Within ωB97M-V/C-PCM//B3LYP-D4, the aqueous cleavage of the In-N bond of InF2(H2O)-NHIn(OH)2(H2O) (a cluster model of InN) by water (3 further explicit waters, in pure water, hydrolysis) (remark: this method missed its lab check; includes the metal's uptake of water; the metal may hold too few waters; forms with a further bridge, which can be much lower, were left out) is found to have a ΔGRC relative to isolated reactants (T = 25 °C) of -79.6 kJ/mol, a relative free energy of the transition state with respect to the separated reactants, In-N scission and H transfer at 25 °C of -9.0 kJ/mol and a Gibbs energy ΔG of the post-reactive complex relative to the reactants at infinite separation (25 °C) of -91.7 kJ/mol. Within LC-ωPBE-D3(BJ)/SMD//B3LYP-D4, the aqueous cleavage of the Si-C bond of SiF3-C2H5 (a cluster model of a low-k film, as made or after a plasma) by HF2⁻ (3 further explicit waters, etchant at 1 mol/L, associative path) (remark: this method missed its lab check) is found to have a ΔGRC relative to isolated reactants (T = 25 °C) of 29.3 kJ/mol, an activation free energy from the separated reactants to the first transition state (Si–F bond formation) at 25 °C of 39.3 kJ/mol, a Gibbs energy change from the separated reactants to the first intermediate (adduct) at 25 °C of 12.5 kJ/mol, a Gibbs energy change from the separated reactants to transition state 2 (formation of the Si–F bond accompanied by hydrogen transfer) at 25 °C of 47.4 kJ/mol, a free energy of intermediate 2 (an adduct) with respect to the isolated reactants at 25 °C of 46.3 kJ/mol and a ΔG_TS3 (relative to separated reactants, Si-C breaking, H transfer, T = 25 °C) of 121.0 kJ/mol. Si-Si scission by HF2⁻(aq) (Si model cluster: SiH(SiH3)2-SiH3) (1 further explicit water, etchant at 1 mol/L, associative path) was studied in DLPNO-CCSD(T)/CBS//B3LYP-D4 plus ωB97M-V/SMD solvation (remark: this method missed its lab check; with so few waters the separated reactants lie too high, so the etchant seems too reactive), where its ΔGRC relative to isolated reactants (T = 25 °C) equals 35.4 kJ/mol, its activation free energy from the separated reactants to the first transition state (Si–F bond formation) at 25 °C equals 78.6 kJ/mol, its Gibbs energy change from the separated reactants to the first intermediate (adduct) at 25 °C equals 73.3 kJ/mol, its relative Gibbs energy ΔG of INT2 (bond cleaved, incoming group bound to the central atom, 25 °C, separated reactants as zero) equals 112.0 kJ/mol and its Gibbs energy ΔG of the post-reactive complex relative to the reactants at infinite separation (25 °C) equals -40.7 kJ/mol. the oxidative attack of H2O2 on the In–P bond of the In(OH)2(H2O)–PH2 cluster model of InP in water (2 further explicit waters, etchant at 1 mol/L, multistep oxidation) was studied in PBE0-D3(BJ)/SMD//B3LYP-D4 (remark: this method missed its lab check; includes the metal's uptake of water; the metal may hold too few waters), where its ΔGRC relative to isolated reactants (T = 25 °C) equals -14.0 kJ/mol, its Gibbs energy of the first transition state relative to the separated reactants (P-O forms, O-O breaks and H transfer, 25 °C) equals 88.4 kJ/mol, its ΔG(INT1) relative to the separated reactants, bond intact and no new ligand but water on the metal after oxidant cleavage, 25 °C equals -317.2 kJ/mol, its Gibbs energy of the second intermediate relative to the separated reactants (with the bond whole and a new group other than water on the metal after the oxidant has split, 25 °C) equals -326.9 kJ/mol, its ΔG‡ of TS3 (step with 2 H transfers) with respect to the separated reactants at 25 °C equals -306.2 kJ/mol and its Gibbs energy of the third intermediate relative to the separated reactants (with the bond whole and a new group other than water on the metal after the oxidant has split, 25 °C) equals -323.9 kJ/mol. Within ωB97M-V/SMD//B3LYP-D4, the aqueous oxidation of the Ge-Si bond of GeH3-SiH3 (a cluster model of SiGe) by H2O2 with HF (3 further explicit waters, etchant at 1 mol/L, its parts already together, multistep oxidation) (remark: this method missed its lab check) is found to have a ΔGRC relative to isolated reactants (T = 25 °C) of 23.7 kJ/mol, a Gibbs free energy of the intermediate (bond intact) relative to the separated reactants at 25 °C of 108.9 kJ/mol, a Gibbs energy of the second transition state relative to the separated reactants (Ge-O forms, Ge-Si breaks, O-O breaks and 2 H transfers, 25 °C) of 128.4 kJ/mol and a Gibbs energy ΔG of the post-reactive complex relative to the reactants at infinite separation (25 °C) of -410.8 kJ/mol. Within PBE0-D3(BJ)/SMD//B3LYP-D4, the aqueous reaction in which H2O2 combined with NH3 oxidizes the silicon–silicon bond of SiH(OH)2-SiH3 (a molecular model of silicon) (3 further explicit waters, etchant at 1 mol/L, its parts already together, multistep oxidation) (remark: this method missed its lab check) is found to have a ΔGRC relative to isolated reactants (T = 25 °C) of 13.2 kJ/mol, an activation free energy from the separated reactants to the first transition state (Si–O bond formation) at 25 °C of 42.4 kJ/mol, a relative Gibbs energy of the intermediate adduct (25 °C, separated reactants taken as zero) of 31.4 kJ/mol, a G(TS2) − G(separated reactants) at 25 °C (TS2: Si–O formation, Si–Si and O–O cleavage, 2 H transfers) of 36.3 kJ/mol and a Gibbs energy ΔG of the post-reactive complex relative to the reactants at infinite separation (25 °C) of -515.0 kJ/mol. H3PO4-assisted aqueous Si–N bond hydrolysis at SiF2-NH in the cyclic silicon nitride cluster model SiF2NH(SiH2NH)3 (3 further explicit waters, etchant at 1 mol/L, associative path) was studied in PBE0-D3(BJ)/SMD//B3LYP-D4 (remark: this method missed its lab check), where its ΔGRC relative to isolated reactants (T = 25 °C) equals 15.8 kJ/mol, its activation free energy from the separated reactants to the first transition state (Si–O bond formation) at 25 °C equals 32.9 kJ/mol, its Gibbs energy change from the separated reactants to the first intermediate (adduct) at 25 °C equals 20.5 kJ/mol, its ΔG‡(TS2, H transfer) measured from the separated reactants at 25 °C equals 23.7 kJ/mol, its free energy of intermediate 2 (an adduct) with respect to the isolated reactants at 25 °C equals 6.0 kJ/mol and its ΔG‡ for Si-O bond formation via TS3 measured from the separated reactants at 25 °C equals 39.9 kJ/mol. Si-C bond cleavage of the SiF3-C2H5 cluster by F⁻ in aqueous solution (pristine or plasma-exposed low-k film model) (3 further explicit waters, etchant at 1 mol/L, associative path) was studied in r2SCAN-D4/SMD//B3LYP-D4 (remark: this method missed its lab check), where its ΔGRC relative to isolated reactants (T = 25 °C) equals 33.6 kJ/mol, its Gibbs energy of the first transition state relative to the separated reactants (Si-F forms and Si-O forms, 25 °C) equals 85.7 kJ/mol, its relative Gibbs energy of the intermediate adduct (25 °C, separated reactants taken as zero) equals 21.5 kJ/mol, its Gibbs energy at 25 °C of the second transition state, where the Si–C bond is cleaved and hydrogen is transferred, referenced to infinitely separated reactants equals 107.1 kJ/mol and its Gibbs energy ΔG of the post-reactive complex relative to the reactants at infinite separation (25 °C) equals -113.1 kJ/mol.